1. bare Al(111) slab, surface Al atom (bonded to H and 6 Al; 0.3 Å above the adsorbate-free surface's top heavy atom) beside the adsorbed product of the step H2 → H* + H* (H2 dissociates at a bond to H), surface concentration Γ = 0.91 nm⁻²: r2SCAN+rVV10 (remark: the product may have lower forms) d(Al–H) 1.61 Å, shortest Al-Al bond distance 2.81 Å, length of the longest aluminum–aluminum bond 2.99 Å